Computed values

monoclinic LiV6O7 (C2/m) by r²SCAN → volume 9.5 Å³/atom